{"compound": "tetradymite-type Hf2PTe2", "space_group": "R-3m", "method": "r²SCAN+rVV10", "mean imaginary relative permittivity ε″ due to interband transitions in the 800–2500 nm range": 9.1, "spectrally averaged (700–1350 nm) volume-normalised absorption of a small nanosphere in water [μm² per μm³]": 10.5, "spectrally averaged (400–700 nm) volume-normalised absorption of a small nanosphere in water [μm² per μm³]": 9.5}
{"compound": "Y4IrTe(103) surface", "space_group": "#62", "method": "r2SCAN meta-GGA", "surface energy σ [J/m^2]": 0.8}
{"compound": "Pb2IClF2", "space_group": "P4mm", "system": "(110) surface", "method": "r²SCAN+rVV10", "surface energy σ [J/m^2]": 0.4}
{"compound": "AsSe2", "space_group": "#5", "method": "AMSET without the carriers' screening of phonons (r²SCAN's bands fitted to HSE06's, with spin-orbit coupling)", "electron mobility at 600 K (AMSET) [cm²/(V s)]": 12, "maximum n-type power factor at 600 K (AMSET) [μW/(cm K²)]": 15.0, "AMSET thermopower at n = 10¹⁹ cm⁻³ and T = 600 K [uV/K]": -465, "maximum figure of merit zT under electron doping at 600 K using an assumed lattice thermal conductivity": 0.65, "electron drift mobility along the second-best axis at T = 600 K from AMSET [cm²/(V s)]": 12, "polar optical phonon scattering rate of electrons in the pure crystal at 600 K [per ps]": 118.8}
{"compound": "Rb2InAlF6(210) surface", "space_group": "#225", "method": "r2SCAN meta-GGA", "surface energy σ [J/m^2]": 0.3}
{"compound": "Tl2Cu2ZrTe4", "space_group": "C2/m", "method": "r²SCANh", "calculated bandgap energy [eV]": 0.4}
{"compound": "SrBiO3", "space_group": "P21/c", "method": "r²SCAN+rVV10", "modulus of rigidity (G) [GPa]": 56, "E [GPa]": 146}
{"compound": "Zn2GeSe4", "space_group": "#121", "method": "r2SCAN meta-GGA", "dimensionless Fröhlich parameter α (electrons)": 0.474, "large electron polaron binding energy [meV]": 13.0, "mp* (large electron polaron) [m_e]": 0.242, "Fröhlich coupling constant for holes": 1.03, "Eb of the large hole polaron [meV]": 28.0, "mean LO-phonon energy ELO [meV]": 27}
{"compound": "HgAuTeF", "space_group": "P21/m", "system": "(102) surface", "method": "r2SCAN meta-GGA", "surface energy σ [J/m^2]": 0.3}
{"compound": "LaTl2In", "space_group": "#123", "method": "r²SCAN, with independent particles", "film extinction coefficient at 248 nm": 2.41, "film refractive index at 248 nm": 1.23}
{"compound": "ZnBe2Se3", "space_group": "#44", "system": "bands: hse06, direction: fastest, kelvin: 300, field: 100, length: 50", "method": "ensemble Monte Carlo (on r²SCAN's valleys corrected by HSE06)", "electron peak velocity v_peak [10⁷ cm/s]": 1.39, "electric field to reach 90% of the maximum electron drift velocity [kV/cm]": 95, "electron velocity roll-off from the peak field Ep to 2E_p [%]": 14, "drift velocity of electrons in an electric field of 100 kV/cm [10⁷ cm/s]": 1.27, "mean electron energy ⟨E⟩ (F = 100 kV/cm) [eV]": 0.117, "electron ⟨v⟩ over the first 50 nm travelled at F = 100 kV/cm [10⁷ cm/s]": 1.26}
{"compound": "BaAg2SnS4", "space_group": "#23", "method": "HSE06 with spin-orbit coupling where it matters, averaged at 300 K, over all directions", "average hole effective mass (HSE06) [m_e]": 0.47}
{"compound": "CaBi2Se4", "space_group": "#6", "method": "r2SCAN meta-GGA", "bulk modulus K [GPa]": 25}
{"compound": "Sc3PdCu8", "space_group": "#156", "method": "phonons alone in r²SCAN, at 300 K", "r2SCAN electron mean free path at 300 K, including any spin-orbit correction [nm]": 4.6, "phonon-limited electrical resistivity at 300 K [μΩ-cm]": 40.09}
{"compound": "ordered CdSe0.25S0.75", "space_group": "#160", "system": "temperature: 300, mass of: Cd, mass: 65.4", "method": "Boltzmann equation in the hybrid HSE06, with Cd's mass set to 65.4", "κC/(κP + κC) at T = 300 K (phonon BTE, HSE06, mass substitution on one element) [%]": 2.00, "HSE06-BTE ratio of four-phonon to total scattering for heat-conducting modes at T = 300 K, with the mass of one atomic species altered [%]": 24.0, "MFP above which phonons carry half of the heat at 300 K (HSE06 Boltzmann transport, mass of one element altered) [nm]": 139.5, "a-axis lattice thermal conductivity at 300 K (BTE, HSE06, atomic mass of one element modified) [W/mK]": 9.99, "lattice thermal conductivity along the b axis at 300 K from the Boltzmann transport equation in HSE06 with the atomic mass of one element changed [W/mK]": 9.99, "HSE06 phonon thermal conductivity in the c direction at 300 K from the Boltzmann transport equation with the mass of one atomic species changed [W/mK]": 8.46}
{"compound": "Sc2RhGa", "space_group": "Fm-3m", "method": "r2SCAN meta-GGA", "volume per atom [Å^3/atom]": 18}
{"compound": "ordered ZrSn0.5Si1.5", "space_group": "#20", "method": "r2SCAN meta-GGA", "D_calc [g/cc]": 5.87, "energy above the convex hull of competing phases [meV atom⁻¹]": 223, "atomisation energy per atom [eV/atom]": 5.21, "density of states at the Fermi energy [per eV per atom]": 0.32}
{"compound": "ordered Hg0.2Cd0.8Te(11-26) surface", "space_group": "#160", "method": "r2SCAN meta-GGA", "remark": "perhaps lowered by a distortion", "surface energy σ [J/m^2]": 0.4}
{"compound": "zinc-blende Ge0.5Si0.5", "method": "r²SCAN, averaged at 300 K, over all directions", "average hole effective mass [m_e]": 0.26}
{"compound": "Tm2MgTiO6", "space_group": "#14", "method": "r²SCAN+rVV10", "modulus of rigidity (G) [GPa]": 103, "E [GPa]": 263}
{"compound": "Sc2HfS4", "space_group": "Cmmm", "method": "r2SCAN meta-GGA", "D_calc [g/cc]": 4.77, "energy above the convex hull of competing phases [meV atom⁻¹]": 10, "atomisation energy per atom [eV/atom]": 5.80, "density of states at the Fermi energy [per eV per atom]": 0.41}
{"compound": "NbV5", "space_group": "#164", "method": "r2SCAN meta-GGA", "volume per atom [Å^3/atom]": 15}
{"compound": "alpha-WB", "lab value": "WB (β, orthorhombic Bf CrB-type, Cmcm): Young's modulus = 608 GPa", "method": "r2SCAN meta-GGA", "modulus of rigidity (G) [GPa]": 221, "E [GPa]": 551}
{"compound": "Ti2VO4", "space_group": "#43", "method": "r²SCAN+U", "calculated EP at the smallest direct gap [eV]": 0.19, "calculated absorption onset relative to the band gap [eV]": 0.16, "birefringence (λ = 589 nm)": 0.136, "index of refraction n for 589 nm light": 2.67}